A dilute In impurity in triclinic Zr7N8 (P-1, triclinic) was studied in DFT-r2SCAN, where its heat of solution of In on Zr's site equals 1.94 eV, its heat of solution of In on Zr's site at saturation equals 1.94 eV and its change of volume by one atom of In on Zr's site equals 1.7 Å³.